CaIn3 (Pm-3m, No. 221), wavelength: 532, thickness: 10; r2SCAN, from the optical spectrum; intraband plasma frequency 7.37 eV
Sc2HfSe4 (P21/m, No. 11), wavelength: 633, thickness: 200; r2SCAN+rVV10, from the optical spectrum; intraband plasma frequency 2.12 eV
Nb9Pd (R-3m, No. 166); r2SCAN+rVV10, from the optical spectrum; intraband plasma frequency 4.63 eV
LiMgCdIn (Pmn21); r2SCAN, from the optical spectrum; intraband plasma frequency 6.12 eV